Calculations on YRu2Si2 (space group I4/mmm) with HSE06 (remark: not checked against measurements) yield a ρ₀λ product along a (constant mean free path approximation) of 17.1 ×10⁻¹⁶ Ω m², a ρ₀λ product along c (constant mean free path approximation) of 10.2 ×10⁻¹⁶ Ω m² and a ρλ averaged over directions at constant λ of 14.0 ×10⁻¹⁶ Ω m².